{"compound": "Mg2Hf2Ti", "space_group": "I4/mmm", "system": "Cu substituting for Mg, 1 in 10", "method": "MACE-MPA-0 (machine-learned potential)", "substitution energy [eV]": 0.0}